Simulation summary

* BiSb3Se3Te3 (Cm, No. 8), sulfur substitutional on selenium (site 2 of 3), substituted fraction x = 1/9: HSE06@PBE calculated widest band gap in the vicinity of the Fermi level 0.412 eV, calculated E_LUMO − E_HOMO 0.412 eV
* Al3PAs2 (P3m1): PET-OMat-S (machine-learned potential) ΔH_f -0.5 eV per atom
* As3Ga2In (P3m1, No. 156), (11-20)-oriented surface, d_slab = 8.3 Å: PBE nearest-neighbor distance averaged over all atoms 2.511 Å, geometric slab thickness excluding atomic radii 7.161 Å, closest atom–atom distance 2.471 Å
* SiGe (R-3m), (10-10) surface, 3.4 Å film, hydrogen-capped: HSE06@PBE calculated smallest valence-to-conduction band gap at the same k-point 3.069 eV
* K2NbO6Ta (Fm-3m, No. 225), neutral oxygen vacancy, 30-site supercell: PBEsol (remark: doubtful: the moment doesn't fit the electron count, so bands are partly filled on this k-mesh) cell spin magnetic moment 1.019 μB, maximum site-projected spin moment 0.255 μB
* As3O12Pb2Sb (P312, No. 149): SevenNet-l3i5 (machine-learned potential) bulk modulus B_0 103 GPa
* MoNbSe8W2 (P-6m2, No. 187), bismuth substitutional on tungsten, 25% Bi-doped: vdW-DF2 N(E) within ~0.4 eV of E_F 0.312 states/eV per atom
* C54 Si2Ti, (010)-oriented surface, d_slab = 10.2 Å: PBEsol nearest-neighbor distance averaged over all atoms 2.503 Å, geometric slab thickness excluding atomic radii 9.243 Å, closest atom–atom distance 2.479 Å
* thortveitite-type In2O7Si2: PBEsol average nearest-neighbor distance around Si (CN = 5) 1.860 Å
* CdHgSSe (P3m1), (11-20) surface, 6.3 Å film: LDA E_vac − E_VBM 5.9 eV
* diamond cubic Si, (001)-oriented surface, 5.4-Å-thick slab passivated with hydrogen: PET-OMAD-S (machine-learned potential) surface energy referenced to the bulk and molecular H2 0.413 J/m2
* GeO4Si (P-421m, No. 113): HSE06@PBE calculated smallest valence-to-conduction band gap at the same k-point 4.552 eV
* InRbTe2, (101)-oriented film, around 8 angstroms thick, outermost rubidium swapped out for cesium: PBEsol nearest-neighbor distance averaged over all atoms 2.959 Å, thickness t measured between outermost atomic centres 6.941 Å, substituent–host nearest-neighbor distance in the film 3.729 Å
* AgAl2Cu (P4mm, No. 99), (110)-oriented surface, d_slab = 9.9 Å: PBEsol electron work function 4.4 eV
* Al4HfN6Zn (Cm, No. 8): PBEsol length of lattice vector a 5.585 Å, lattice parameter b 9.679 Å, lattice constant c 5.039 Å, ρ 5.314 g/cm³, nearest-neighbor distance averaged over all atoms 1.910 Å, average nearest-neighbor distance around Zn (CN = 4) 2.068 Å
* ε-Bi2O3, (001)-oriented surface, d_slab = 5.6 Å: PBEsol E_vac − E_VBM 6.5 eV